{"formula": "NaInF4", "sg": "R-3m, No. 166", "case": "(11-20) face, 7.8 Å film", "xc": "PBE", "E_vac − E_CBM [eV]": 4.02}